Task: estimate the r2SCAN meta-GGA result for the (01-11) surface of Na2In3Bi3 (P3m1).
Answer: surface energy per unit area 0.38 J m⁻²

Task: estimate the HSE06 hybrid DFT result for Ba₂LaO₆Ta (P2₁/c).
Answer: calculated band-gap energy 5.11 eV

Task: estimate the r2SCAN meta-GGA result for GaRuO3 (P-1).
Answer: calculated band-gap energy 0.14 eV

Q: What does AMSET (on r2SCAN's bands) give for As₂BaGaLiO₅Sc₂Sr₂ (Cmme)?
A: The electron mobility in the cell is 13.6 cm² V⁻¹ s⁻¹ and the hole mobility (μh) of the cell's absorber is 14.1 cm² V⁻¹ s⁻¹.

Q: What does r2SCAN meta-GGA give for LaVO4 (P6222)?
A: The heat of formation is -3.22 eV per atom.

Q: What does r2SCAN meta-GGA give for GeInLiNa (P-3m1)?
A: The mass density is 4.16 g/cc, the E_hull (compound itself excluded from the hull) is 30 meV atom⁻¹, the cohesive energy is 2.51 eV per atom and the density of states at the Fermi energy is 0.09 per eV per atom.

Task: estimate the r2SCAN meta-GGA result for HfS₅SnSr (C2/m).
Answer: heat of formation -1.48 eV per atom

Task: estimate the r2SCAN+rVV10 result for a (312) slab of Cu₃Ga₂In₃P₂S₆ (I-42m) (remark: may be polar).
Answer: surface energy per unit area 0.88 J m⁻²

Q: What does r2SCAN meta-GGA give for the (100) surface of Fe4Ir (I4/m)?
A: The work function Φ is 4.23 eV.

Q: What does r2SCAN meta-GGA give for GeMn₂Na₂Te₅ (Pnma)?
A: The magnetization M is 0.00 μB/atom.

Task: estimate the r2SCAN meta-GGA result for strontium fluorotitanate (SrTiF₆) (P2/c).
Answer: heat of formation -3.93 eV per atom

Q: What does r2SCAN meta-GGA give for Fe₃In (Pm-3m)?
A: The maximum local moment m_max is 2.77 Bohr magnetons, the volume magnetization μ0M is 1.62 T, the modulus of the electron spin polarization P(EF) is 37 % and the lowest energy among non-FM spin configurations, referenced to FM is 129 meV per magnetic atom.

Task: estimate the r2SCAN+U result for FeGa₂In₂NO₇Zn (P3m1).
Answer: calculated Eg (direct) 1.55 eV

Task: estimate the r2SCAN+rVV10 result for a (10-14) slab of CdInSb₂Sr (R-3m).
Answer: surface energy per unit area 0.56 J m⁻²

Q: What does r2SCAN meta-GGA give for Fe₅GaNiRh₃ (Amm2)?
A: The maximum local moment m_max is 3.30 Bohr magnetons, the volume magnetization μ0M is 1.68 T, the modulus of the electron spin polarization P(EF) is 68 % and the lowest energy among non-FM spin configurations, referenced to FM is 30 meV per magnetic atom.

Q: What does r2SCAN+U give for a (210) slab of inverse spinel nickel manganite (P4₁22)?
A: The surface energy per unit area is 1.35 J m⁻².